{"compound": "tetragonal AlBaInPo4", "space_group": "P4222", "method": "HSE06 hybrid DFT", "calculated energy band gap [eV]": 1.20}
{"compound": "tetragonal Cu5Nb3Ti2", "space_group": "P4/mmm", "method": "HSE06 hybrid DFT", "calculated energy band gap [eV]": 0.00}
{"compound": "hexagonal Cr4MoN3", "space_group": "P63/mmc", "method": "HSE06 hybrid DFT", "remark": "not the ground state; doubtful", "calculated energy band gap [eV]": 0.00}
{"compound": "rhombohedral Cu5Ge", "space_group": "R32", "system": "+1.5% [11-20] uniaxial strain", "method": "HSE06 hybrid DFT", "calculated energy band gap [eV]": 0.00}
{"compound": "C6H8N8Se8", "space_group": "C2/m", "system": "at 3 GPa", "method": "DFT-LDA", "calculated energy band gap [eV]": 0.00}
{"compound": "hexagonal InO3V", "space_group": "P63/mmc", "method": "DFT (PBEsol)", "calculated energy band gap [eV]": 0.00}
{"compound": "tetragonal LuMn2Sn2", "space_group": "I4/mmm", "system": "at the lattice parameters of LuMn2Ge2", "method": "SCAN+rVV10", "calculated energy band gap [eV]": 0.00}
{"compound": "tetragonal Bi4Ta3", "space_group": "I4/mmm", "method": "DFT (PBEsol)", "calculated energy band gap [eV]": 0.00}
{"compound": "orthorhombic ordered Hf0.25Ti0.75O2", "space_group": "Immm", "system": "-0.8% [100] uniaxial strain", "method": "DFT (PBEsol)", "calculated energy band gap [eV]": 2.04}
{"compound": "tetragonal PbS", "space_group": "I4/mmm", "method": "r2SCAN+rVV10", "calculated energy band gap [eV]": 0.60, "measured": "PbS (phase not stated): band gap 0.41 eV (bulk value)"}
{"compound": "1T-Te2Zr", "method": "HSE06 hybrid DFT", "calculated energy band gap [eV]": 0.00}
{"compound": "rhombohedral Ba2Cu3", "space_group": "R-3m", "method": "DFT (PBEsol)", "calculated energy band gap [eV]": 0.00}